Computed values

At the DFT-r2SCAN level, Ba6As4BiSb (space group P31m) shows a transverse acoustic velocity v_T in polycrystalline form of 1.736 km s⁻¹ and a Debye temperature Θ_D from the average sound velocity of 169.8 K.

According to PET-OMat-S (machine-learned potential), CsRbNbCl4Br2 (space group I-4m2) has a transverse acoustic velocity v_T in polycrystalline form of 0.974 km s⁻¹ and a Debye temperature Θ_D from the average sound velocity of 100.4 K.

According to DFT-r2SCAN, La4Ir3RhAu2 (space group Cm) has a transverse acoustic velocity v_T in polycrystalline form of 1.321 km s⁻¹ and a Debye temperature Θ_D from the average sound velocity of 155.5 K.

According to DFT-r2SCAN, TaNb2W6Al3 (space group Immm) has a transverse acoustic velocity v_T in polycrystalline form of 1.937 km s⁻¹ and a Debye temperature Θ_D from the average sound velocity of 258.8 K.

At the DFT-PBEsol level, Rb2ZrSb2 (space group Ibam) shows a transverse acoustic velocity v_T in polycrystalline form of 1.188 km s⁻¹ and a Debye temperature Θ_D from the average sound velocity of 114.3 K.

According to SevenNet-0 (machine-learned potential), SrNa2SeS (space group C2/m) has a transverse acoustic velocity v_T in polycrystalline form of 2.390 km s⁻¹ and a Debye temperature Θ_D from the average sound velocity of 264.7 K.

According to EAM (force field), CoPtCu4Al (space group Pm) has a transverse acoustic velocity v_T in polycrystalline form of 1.888 km s⁻¹ and a Debye temperature Θ_D from the average sound velocity of 271.6 K.

According to DFT-r2SCAN, Ba3Sr5Ca2Zn2 (space group Imm2) has a transverse acoustic velocity v_T in polycrystalline form of 1.631 km s⁻¹ and a Debye temperature Θ_D from the average sound velocity of 149.7 K.

At the PET-OMAD-S (machine-learned potential) level, La3ScLu4S12 (space group Pm) shows a transverse acoustic velocity v_T in polycrystalline form of 1.755 km s⁻¹ and a Debye temperature Θ_D from the average sound velocity of 207.2 K.

According to MACE-MPA-0 (machine-learned potential), In4GaScN6 (space group Pmm2) has a transverse acoustic velocity v_T in polycrystalline form of 2.867 km s⁻¹ and a Debye temperature Θ_D from the average sound velocity of 386.6 K.

At the PET-MAD-S 1.6 (machine-learned potential) level, NaLiB12C2 (space group Pm) shows a transverse acoustic velocity v_T in polycrystalline form of 8.268 km s⁻¹ and a Debye temperature Θ_D from the average sound velocity of 1367 K.

According to DFT-PBEsol, Li2PbMnCl6 (space group R-3) has a transverse acoustic velocity v_T in polycrystalline form of 1.971 km s⁻¹ and a Debye temperature Θ_D from the average sound velocity of 229.4 K.

According to MACE-MPA-0 (machine-learned potential), Cs4SnPb3Br12 (space group I4/m) has a transverse acoustic velocity v_T in polycrystalline form of 1.282 km s⁻¹ and a Debye temperature Θ_D from the average sound velocity of 123.0 K.

At the SevenNet-0 (machine-learned potential) level, Mn4Co8Pb3Sb (space group Pm-3m) shows a transverse acoustic velocity v_T in polycrystalline form of 1.676 km s⁻¹ and a Debye temperature Θ_D from the average sound velocity of 234.9 K.

According to PET-OMat-S (machine-learned potential), Ti9AlGa5 (space group Cm) has a transverse acoustic velocity v_T in polycrystalline form of 2.680 km s⁻¹ and a Debye temperature Θ_D from the average sound velocity of 353.5 K.

According to DFT-PBEsol, SrCaHgP2 (space group Cmc21) has a transverse acoustic velocity v_T in polycrystalline form of 2.452 km s⁻¹ and a Debye temperature Θ_D from the average sound velocity of 280.7 K.